{"formula": "Ag2PbPuCl8", "sg": "P-1", "xc": "r2SCAN+rVV10 shifted to the HSE06 gap", "589 nm absorption coefficient due to k-conserving transitions [per μm]": 20}
{"formula": "In3AlF6", "sg": "Fmmm", "xc": "r2SCAN shifted to the HSE06 gap", "589 nm absorption coefficient due to k-conserving transitions [per μm]": 7.5}
{"formula": "orthorhombic ZrTeS4", "sg": "Pmn2_1", "xc": "r2SCAN+rVV10 shifted to the HSE06 gap", "589 nm absorption coefficient due to k-conserving transitions [per μm]": 18}
{"formula": "tetragonal Ba2NpMoO6 (barium neptunium molybdenum oxide)", "sg": "I4/m", "xc": "r2SCAN+U shifted to the HSE06 gap", "589 nm absorption coefficient due to k-conserving transitions [per μm]": 18}